* PrMgPO (R-3m): r2SCAN largest spin moment on one atom 1.853 μB
* BaCaRuGaO6 (F-43m): SCAN (remark: not the ground state) largest spin moment on one atom 1.940 μB
* MnSe (No. 164), (0001) biaxial strain, ε = -2%: mTASK largest spin moment on one atom 4.522 μB
* Sr4CrFeO6 (No. 12), +1.6% [001] uniaxial strain: r2SCAN largest spin moment on one atom 3.505 μB, energy relative to the unstrained cell 1.173 meV/atom, uniaxial stress, positive in tension 1.865 GPa